Calculated properties

Q: What does r²SCAN give for Pd8Pt2Bi (C2/m)?
A: The ρλ product along the least favorable axis is 16.5 ×10⁻¹⁶ Ω m².

Q: What does r²SCAN give for CaMg2Cu2Ge2 (R-3m)?
A: The atomic volume is 19 A^3/atom.

Q: What does r²SCAN give for CoRuRh2 (P4/mmm)?
A: The magnitude of the Ru quadrupole coupling constant is 21.3 MHz, the highest Ru NQR frequency is 6.40 MHz, the principal component of the electric field gradient at the rhodium site is 1.70 ×10²¹ V/m² and the Rh quadrupolar asymmetry parameter η_Q is 0.00.

Q: What does r²SCAN give for Cr5Rh6Ir (Immm)?
A: The plasma energy ħω_p is 3.70 eV, the Fermi velocity v_F (rms) is 3.04 ×10⁵ m/s, the ρ·λ is 12.4 ×10⁻¹⁶ Ω m², the lowest free-carrier plasma energy is 3.39 eV, the maximum plasma frequency is 4.21 eV and the best-axis ρλ is 9.41 ×10⁻¹⁶ Ω m².

Task: estimate the r²SCAN result for NaEu(CO3)2 (Pmc2_1).
Answer: Eu local moment 6.11 μ_B

Q: What does r²SCAN give for ScPd5Al4 (P4/mmm)?
A: The ρλ product along the least favorable axis is 13.1 ×10⁻¹⁶ Ω m².

Task: estimate the r²SCAN result for La3AgIn12 (P4/mmm).
Answer: imaginary part of the dielectric constant due to interband transitions at 3 eV 8.5 and imaginary part of the dielectric constant due to interband transitions at 5 eV 5.7

Task: estimate the r²SCAN result for Hf3ZrCu2 (P4mm).
Answer: bare Drude plasma energy 3.43 eV, minimum Drude plasma frequency over polarization directions 2.76 eV, lowest volume plasmon energy E_p 15.66 eV, solar energy absorption of an opaque layer 42 %, VLT (10 nm film) 22 % and width of the hyperbolic frequency range 0.00 eV